Simulation summary

| formula | symmetry | method | avg. distance from Ta to its 8 NNs [Å] |
|---|---|---|---|
| Ta5NbS4 | Cmmm | r2SCAN+D3(BJ) | 2.717 |
| W3Ta4Mo5 | Imm2 | r2SCAN | 2.774 |
| TaNb3Mo3Pt | Pmmm | r2SCAN | 2.812 |
| TaNbW8Mo2 | P-1 | r2SCAN | 2.768 |